Calculated properties

compound, space group, method, remark, formation enthalpy [eV per atom]
BaNiO3-type TiBaS₃, -, r²SCAN, -, -1.95
SnTiO4, Pmn21, MACE-MPA-0 (machine-learned potential), -, -2.48
Al₂InScZn₂O₈, No. 12, r²SCAN, -, -2.62
WZrN₂O₂, No. 7, LAK, doubtful: it includes the strain energy of another functional's geometry, -1.91
Si₅C₂Ge₃, No. 44, LDA, doubtful: it includes the strain energy of another functional's geometry, 0.22
Co₅Ge₂Si₃, No. 12, r²SCAN, doubtful: it includes the strain energy of another functional's geometry, -0.12
TaVC₂, No. 123, PBEsol, doubtful: it includes the strain energy of another functional's geometry, -0.53
ZnCd3TeSe3, R3m, r2SCAN+D3(BJ), -, -0.68